Calculated properties

compound	symmetry	case	method	result
pyrochlore-type Sc<sub>2</sub>Si<sub>2</sub>O<sub>7</sub>	-	silicon-on-scandium antisite defect	DFT-HSE06	charge-state transition level (+/0) referenced to the VBM 4.47 eV; charge-state transition level (+/0) under the CBM 1.21 eV; charge-state transition level (0/-) referenced to the VBM 5.43 eV; charge-state transition level (0/-) under the CBM 0.24 eV
Sc<sub>2</sub>Se<sub>3</sub>O<sub>9</sub>	P6<sub>3</sub>/m	fluorine substituting for oxygen, Wyckoff position 12i (0.17, 0.75, 0.58)	DD-RSH-CAM	charge-state transition level (+/0) referenced to the VBM 3.84 eV; charge-state transition level (+/0) under the CBM 4.15 eV; charge-state transition level (0/-) referenced to the VBM 5.01 eV; charge-state transition level (0/-) under the CBM 2.99 eV
zircon-type ZrSiO<sub>4</sub>	-	phosphorus–phosphorus defect pair (P<sub>Si</sub>–P<sub>Si</sub>)	PBE0	charge-state transition level (2+/0) referenced to the VBM 5.76 eV; charge-state transition level (0/2-) referenced to the VBM 6.21 eV
Ga<sub>2</sub>SiSe	I-42d	nitrogen substituting for selenium	r2SCAN with HSE06 band edges	charge-state transition level (0/-) referenced to the VBM 0.03 eV; charge-state transition level (0/-) under the CBM 1.72 eV